{"formula": "Re4S5Se3", "sg": "P3m1, No. 156", "xc": "PBE+D3(BJ)", "density of states within about 0.4 eV of the Fermi level [states/eV per atom]": 0.741}